Simulation summary

Calculations on ordered ZnSe0.8Te0.2 [P3m1] with Stillinger-Weber (force field) (remark: without LO-TO splitting) yield a highest zone-center phonon frequency of 330 cm⁻¹.

With MS2, we obtain for TiPd2 [I4/mmm] (+1.5% uniaxial strain along [100]) a density of states within about 0.2 eV of the Fermi level of 0.622 states/eV per atom and a mean Fermi velocity of 3.582 10⁵ m/s.